crystal & symmetry & case & method & remark & result & experiment \\
\hline
β-Zn$_2$P$_2$O$_7$ & No. 12 & - & DFT-PBE & - & direction-averaged hole mass m$_h$ (harmonic mean) 1.419 m0 & - \\
GeSi$_2$N$_4$ & No. 11 & - & GFN1-xTB (tight binding) & - & direction-averaged hole mass m$_h$ (harmonic mean) 2.095 m0 & - \\
SnZnO$_2$ & No. 99 & - & r2SCAN+rVV10 & doubtful & direction-averaged hole mass m$_h$ (harmonic mean) 1.823 m0 & - \\
B$_3$Sb$_2$As & No. 44 & +1.5% biaxial strain in the (001) plane & TASK & - & direction-averaged hole mass m$_h$ (harmonic mean) 0.182 m0 & - \\
AlSb & F-43m & -0.5% uniaxial strain along [111] & PBE+D3 & - & direction-averaged hole mass m$_h$ (harmonic mean) 0.177 m0 & unstrained AlSb (F-43m): hole mass = 0.4 m_e \\
HgIn2As2Br2 & C2 & +3.38% shear strain between [001] and [010] & DFT-PBE & doubtful & direction-averaged hole mass m$_h$ (harmonic mean) 1.133 m0 & - \\
Cd$_2$ZnSeTe$_2$ & No. 44 & +2% biaxial strain in the (100) plane & DFT-PBE & doubtful: the gap is so narrow that the bands may be inverted & direction-averaged hole mass m$_h$ (harmonic mean) 0.092 m0 & - \\
In$_2$GaAlAs$_3$P & No. 8 & +2.4% biaxial strain in the (001) plane, other dimensions held & DFT-PBEsol & doubtful: the gap is so narrow that the bands may be inverted & direction-averaged hole mass m$_h$ (harmonic mean) 0.060 m0 & - \\
MgSnS$_2$ & - & nanosheet, +1% uniaxial strain along a shortest lattice vector & DFT (LDA) & - & direction-averaged hole mass m$_h$ (harmonic mean) 1.277 m0; E$_{strain}$ 0.310 meV per atom; σ$_{2D}$ (uniaxial, tensile positive) 0.286 N/m & - \\
InAl$_2$As$_3$ & No. 156 & - & DFT (r2SCAN) & - & direction-averaged hole mass m$_h$ (harmonic mean) 0.217 m0; Voigt–Reuss–Hill shear modulus 38.56 GPa; isotropic Young's modulus in the Voigt–Reuss–Hill (VRH) scheme 97.58 GPa; C$_{11}$ 127.2 GPa; C$_{12}$ 43.11 GPa & - \\
Ta$_3$N$_5$ & No. 44 & -3% biaxial strain in the (001) plane & DFT-PBEsol & - & direction-averaged hole mass m$_h$ (harmonic mean) 0.424 m0; E$_{strain}$ 37.29 meV per atom; mean in-plane stress σ$_∥$ (positive = tensile) -18.32 GPa & - \\
ZrSi$_2$O$_6$ & No. 21 & - & PW91 & doubtful & direction-averaged hole mass m$_h$ (harmonic mean) 1.918 m0 & - \\
Sr$_2$HfTiO$_6$ & No. 123 & +0.5% uniaxial strain along [100] & PBE+U & doubtful & direction-averaged hole mass m$_h$ (harmonic mean) 1.237 m0 & - \\
InSc$_2$BN$_4$ & No. 8 & - & DFT-PBE & - & direction-averaged hole mass m$_h$ (harmonic mean) 0.955 m0 & - \\
AuAlSe$_2$ & No. 31 & - & r2SCAN+D3(BJ) & - & direction-averaged hole mass m$_h$ (harmonic mean) 0.324 m0 & - \\
GaAlN$_2$ & No. 8 & +2.4% biaxial strain in the (001) plane, other dimensions held & DFT-PBE & - & direction-averaged hole mass m$_h$ (harmonic mean) 0.616 m0; E$_{strain}$ 16.39 meV per atom; mean in-plane stress σ$_∥$ (positive = tensile) 9.453 GPa & - \\